Crystal; Space group; System; Theory; Remark; Result
beta-trisilicon tetranitride; P6_3/m; interstitial iridium atom (Ir_i), most favourable atomic arrangement for each defect charge; r²SCAN; not checked against measurements; "lowest principal value of the elastic dipole (positive if it expands the crystal) (charge -1, Fermi level at the valence band top) -5.8 eV; middle principal value of the elastic dipole (positive if it expands the crystal) (charge -1, Fermi level at the valence band top) 13.6 eV; highest principal value of the elastic dipole (positive if it expands the crystal) (charge -1, Fermi level at the valence band top) 17.5 eV"
indium gallium zinc oxide; P2/m; tin substitutional on gallium paired with an oxygen vacancy (Sn_Ga–V_O), chemically ordered cations, lowest-energy relaxed structure in each charge state; r²SCAN; not checked against measurements; "lowest principal value of the elastic dipole (positive if it expands the crystal) (charge +1, Fermi level at the valence band top) -0.1 eV; middle principal value of the elastic dipole (positive if it expands the crystal) (charge +1, Fermi level at the valence band top) 0.6 eV; highest principal value of the elastic dipole (positive if it expands the crystal) (charge +1, Fermi level at the valence band top) 10.2 eV"
wurtzite zinc monoxide; P6_3mc; interstitial potassium atom (K_i), at the global minimum of its migration energy profile; PBEsol; "a rival form or path lies close; not checked against measurements"; "lowest principal value of the elastic dipole (positive if it expands the crystal) (charge +1, Fermi level at the valence band top) 15.5 eV; middle principal value of the elastic dipole (positive if it expands the crystal) (charge +1, Fermi level at the valence band top) 17.0 eV; highest principal value of the elastic dipole (positive if it expands the crystal) (charge +1, Fermi level at the valence band top) 23.1 eV"
C54 titanium disilicide; Fddd; aluminum substitutional on titanium (Al_Ti); r²SCAN; not checked against measurements; "lowest principal value of the elastic dipole (positive if it expands the crystal) -1.7 eV; middle principal value of the elastic dipole (positive if it expands the crystal) 1.5 eV; highest principal value of the elastic dipole (positive if it expands the crystal) 3.9 eV"